Computed values

Rh5Mg4Y (P4/mmm) / r2SCAN / L* 79 / CIE 1976 a* coordinate 0.00 / yellowness (b*) 7 / chroma C* 7